Simulation summary

At the DFT (PBEsol) level, a (0001)-oriented film of Ir-Rh compound Ir3Rh (film thickness ~11 Å) shows a length of lattice vector a of 5.405 Å, an average distance from each atom to its closest neighbor of 2.679 Å and an out-of-plane distance between the outermost atoms of 8.789 Å.

At the rMS-RPBEl level, the neutral In vacancy in Mn-Co-In compound MnCo4In [F-43m, #216] (24-atom cell, μi = μi(pure element)) (remark: doubtful: it includes the strain energy of another functional's geometry) shows a formation energy E_f of 2.74 eV.

At the DSH level, a neutral Rb interstitial in RbMg4Sb3 [R-3m] (32-atom cell) (remark: doubtful) shows a total spin moment per cell of 1 μ_B.

At the r2SCAN+SOC level, the neutral Ti vacancy (site 2 of 3) in Ti-Pt-Pd compound Ti5Pt4Pd [P4/mmm, #123] (calculated in a cell of 40 atoms) shows a DOS within ~0.4 eV of EF of 0.995 states/eV per atom.

At the DFT (r2SCAN) level, Te incorporated on the Sb sublattice in ordered AlAs0.5Sb0.5 [R-3m, #166] (1 of 13 replaced) shows a DOS within ~0.4 eV of EF of 0.321 states/eV per atom.

At the hybrid DFT (HSE06) level, a neutral Ta-on-Nb antisite defect in ordered Ta0.5Nb0.5W3 [P4/mmm, #123] (calculated in a cell of 32 atoms) shows a DOS within ~0.4 eV of EF of 0.336 states/eV per atom.

At the hybrid DFT (HSE06) level, the Sc-Co-Cu compound Sc3CoCu2 [Cmmm, #65] shows a DOS within ~0.2 eV of EF of 0.574 states/eV per atom and a maximum local spin moment of 1.519 μ_B.

At the HISS level, the (110) surface plane of Mg-Pd-Ag compound MgPd5Ag4 [P4/mmm, #123] (film 6.7 angstroms in thickness) (remark: doubtful: it includes the strain energy of another functional's geometry) shows a specific surface energy of 1.11 J/m².

According to DFT (r2SCAN), Si substituting for Ga (next to 6 Co and 2 Fe) in FeCo5Ga6 [C2/m] (1 in 12) has a substitutional energy of -0.47 eV.

According to r2SCAN+SOC, the (10-10) surface plane of SrPt2CuSi2 (strontium platinum copper silicide) [P-3m1, #164] (film 10.8 angstroms in thickness) (remark: doubtful) has a DOS within ~0.2 eV of EF of 0.384 states/eV per atom.

At the SCAN level, Cl substituting for C (2-fold site) in Mg2C3 [P21/c] (1 in 18) (remark: doubtful: it includes the strain energy of another functional's geometry) shows a substitutional energy of 4.96 eV.

At the DFT (r2SCAN) level, B19′ NiTi(001) (film 4.6 angstroms in thickness) shows an E_vac − EF of 3.88 eV.